r²SCAN predicts that Ca1 Ru2 Si2 Y1 in P4mm, no. 99 has a reflectivity at 450 nm of 38 %, a reflectivity at 550 nm of 48 %, a reflectivity at 633 nm of 49 % and a reflectivity at 650 nm of 49 %. r²SCAN gives Ca2 P3 Pd1 in Fmmm, no. 69 a reflectivity at 450 nm of 42 %, a reflectivity at 550 nm of 38 %, a reflectivity at 633 nm of 36 % and a reflectivity at 650 nm of 37 %. r²SCAN predicts that In1 Rh1 Ti1 in P-62m, no. 189 has a reflectivity at 450 nm of 52 %, a reflectivity at 550 nm of 56 %, a reflectivity at 633 nm of 58 % and a reflectivity at 650 nm of 58 %. r2SCAN+rVV10 gives Ir1 S8 Ti3 in R-3m, no. 166 a reflectivity at 450 nm of 31 %, a reflectivity at 550 nm of 37 %, a reflectivity at 633 nm of 31 % and a reflectivity at 650 nm of 30 %. r²SCAN predicts that K1 S2 Zr1 in R-3m, no. 166 has a reflectivity at 450 nm of 25 %, a reflectivity at 550 nm of 13 %, a reflectivity at 633 nm of 9 % and a reflectivity at 650 nm of 8 %. r²SCAN gives Ti8C4N in R-3m a reflectivity at 450 nm of 40 %, a reflectivity at 550 nm of 42 %, a reflectivity at 633 nm of 50 % and a reflectivity at 650 nm of 52 %. r²SCAN gives Be1 H5 La1 in Imm2, no. 44 a reflectivity at 450 nm of 24 %, a reflectivity at 550 nm of 23 %, a reflectivity at 633 nm of 22 % and a reflectivity at 650 nm of 22 %. r²SCAN predicts that Ir3 Si7 Sr1 in R-3c, no. 167 has a reflectivity at 450 nm of 45 %, a reflectivity at 550 nm of 43 %, a reflectivity at 633 nm of 44 % and a reflectivity at 650 nm of 44 %. r2SCAN+rVV10 gives La4 S8 Y3 in C2/m, no. 12 a reflectivity at 450 nm of 9 %, a reflectivity at 550 nm of 9 %, a reflectivity at 633 nm of 30 % and a reflectivity at 650 nm of 39 %. r²SCAN gives Cu2 Ga1 Ni1 Sc4 in R-3m, no. 166 a reflectivity at 450 nm of 41 %, a reflectivity at 550 nm of 41 %, a reflectivity at 633 nm of 41 % and a reflectivity at 650 nm of 41 %. r2SCAN+U predicts that Sr3ScV2O9 in P-3m1 has a reflectivity at 450 nm of 25 %, a reflectivity at 550 nm of 20 %, a reflectivity at 633 nm of 16 % and a reflectivity at 650 nm of 16 %. r2SCAN+rVV10 predicts that Mo3 S6 Te2 W1 in P-6m2, no. 187 has a reflectivity at 450 nm of 47 %, a reflectivity at 550 nm of 39 %, a reflectivity at 633 nm of 39 % and a reflectivity at 650 nm of 39 %. r²SCAN predicts that Al2 Nb1 Zr1 in P4/mmm, no. 123 has a reflectivity at 450 nm of 47 %, a reflectivity at 550 nm of 45 %, a reflectivity at 633 nm of 52 % and a reflectivity at 650 nm of 55 %. r²SCAN gives As2 P3 S1 Y6 in C2/m, no. 12 a reflectivity at 450 nm of 33 %, a reflectivity at 550 nm of 33 %, a reflectivity at 633 nm of 33 % and a reflectivity at 650 nm of 33 %. r2SCAN+rVV10 gives Pt3 Rh1 Se8 in R-3m, no. 166 a reflectivity at 450 nm of 47 %, a reflectivity at 550 nm of 45 %, a reflectivity at 633 nm of 42 % and a reflectivity at 650 nm of 42 %. r²SCAN predicts that RhGa4Al in I4/mcm has a reflectivity at 450 nm of 60 %, a reflectivity at 550 nm of 59 %, a reflectivity at 633 nm of 54 % and a reflectivity at 650 nm of 53 %. r²SCAN predicts that Al3 Ti2 V2 in Cmmm, no. 65 has a reflectivity at 450 nm of 51 %, a reflectivity at 550 nm of 56 %, a reflectivity at 633 nm of 58 % and a reflectivity at 650 nm of 58 %. r²SCAN predicts that Cd1 Pd5 Se1 in P4/mmm, no. 123 has a reflectivity at 450 nm of 56 %, a reflectivity at 550 nm of 58 %, a reflectivity at 633 nm of 62 % and a reflectivity at 650 nm of 64 %. r2SCAN+rVV10 predicts that In3 S2 Sb1 in Pmn2_1, no. 31 has a reflectivity at 450 nm of 43 %, a reflectivity at 550 nm of 45 %, a reflectivity at 633 nm of 42 % and a reflectivity at 650 nm of 42 %. r²SCAN gives Au3 In1 Sc2 in P-3m1, no. 164 a reflectivity at 450 nm of 46 %, a reflectivity at 550 nm of 48 %, a reflectivity at 633 nm of 56 % and a reflectivity at 650 nm of 58 %. r²SCAN gives BaIrPd2In4 in R-3m a reflectivity at 450 nm of 33 %, a reflectivity at 550 nm of 51 %, a reflectivity at 633 nm of 58 % and a reflectivity at 650 nm of 59 %. r²SCAN predicts that Ca1 Mg1 Zn17 in R3m, no. 160 has a reflectivity at 450 nm of 77 %, a reflectivity at 550 nm of 75 %, a reflectivity at 633 nm of 73 % and a reflectivity at 650 nm of 72 %. r2SCAN+rVV10 gives Ca2 Pd1 Si1 in R3m, no. 160 a reflectivity at 450 nm of 37 %, a reflectivity at 550 nm of 49 %, a reflectivity at 633 nm of 65 % and a reflectivity at 650 nm of 67 %. r²SCAN gives Sc2RuPdGa4 in Amm2 a reflectivity at 450 nm of 51 %, a reflectivity at 550 nm of 46 %, a reflectivity at 633 nm of 52 % and a reflectivity at 650 nm of 53 %.